{"compound": "Cd2HgSe3", "space_group": "Imm2, orthorhombic", "system": "temperature: 300", "method": "Boltzmann equation in r²SCAN+rVV10", "average lattice thermal conductivity at room temperature (r2SCAN+rVV10) [W/(m K)]": 0.942, "smallest eigenvalue of the κL tensor at room temperature (r2SCAN-BTE) [W/(m K)]": 0.81, "highest-to-lowest directional ratio of lattice thermal conductivity κl at room temperature obtained by solving the BTE with r2SCAN force constants": 1.40, "average relative linewidth ⟨Γ/ω⟩ at room temperature from the r2SCAN phonon Boltzmann equation [%]": 4.36, "wave-like tunneling fraction of the lattice thermal conductivity at room temperature from the Boltzmann transport equation with r2SCAN [%]": 9.93}
{"compound": "Li3FeV4O12", "space_group": "C2", "method": "r²SCAN+U", "density [g/cm^3]": 3.42, "energy above the convex hull of competing phases [meV/atom]": 42}
{"compound": "GaLiSe6Sn2", "space_group": "Cc, monoclinic", "system": "(130) surface plane", "method": "r²SCAN", "surface energy γ [J m-2]": 0.28}
{"compound": "Nb3O9Sc", "space_group": "P2_1/m, monoclinic", "method": "r²SCAN", "density [g/cm^3]": 5.10, "energy above the convex hull of competing phases [meV/atom]": 51, "cohesive energy [eV atom⁻¹]": 6.82}
{"compound": "Rh5Sc", "space_group": "Cmmm, orthorhombic", "method": "r²SCAN+rVV10", "density [g/cm^3]": 10.80, "energy above the convex hull of competing phases [meV/atom]": 60, "cohesive energy [eV atom⁻¹]": 5.95, "DOS at the Fermi level [per eV per atom]": 1.09}
{"compound": "B2BaO6Zr", "space_group": "R-3c, rhombohedral", "method": "r²SCAN", "density [g/cm^3]": 4.37, "energy above the convex hull of competing phases [meV/atom]": -24, "cohesive energy [eV atom⁻¹]": 6.89}
{"compound": "Sc2IrIn", "space_group": "P4/mmm", "method": "r²SCAN", "density [g/cm^3]": 8.42, "energy above the convex hull of competing phases [meV/atom]": 9, "cohesive energy [eV atom⁻¹]": 5.23, "DOS at the Fermi level [per eV per atom]": 0.51}
{"compound": "Ni9O10Zn", "space_group": "P-1, triclinic", "method": "r²SCAN+U, with HSE06's ε∞", "static εr": 12.5}
{"compound": "Ba2N3U", "space_group": "C2/c, monoclinic", "method": "r²SCAN", "density [g/cm^3]": 8.15, "energy above the convex hull of competing phases [meV/atom]": 36, "cohesive energy [eV atom⁻¹]": 5.16, "DOS at the Fermi level [per eV per atom]": 0.28}
{"compound": "FeMn2Sn3", "space_group": "Cmmm, orthorhombic", "system": "(001) surface plane", "method": "r²SCAN", "surface energy γ [J m-2]": 0.91}
{"compound": "Al6Co5", "space_group": "Immm, orthorhombic", "method": "r²SCAN", "density [g/cm^3]": 5.65, "energy above the convex hull of competing phases [meV/atom]": 47, "cohesive energy [eV atom⁻¹]": 4.57, "DOS at the Fermi level [per eV per atom]": 0.31}
{"compound": "MnO4Ta", "space_group": "P2_1/c, monoclinic", "method": "r²SCAN", "maximum local moment m_max [Bohr magnetons]": 3.18, "μ0M [T]": 0.00, "lowest energy among non-FM spin configurations, referenced to FM [meV per magnetic atom]": -30}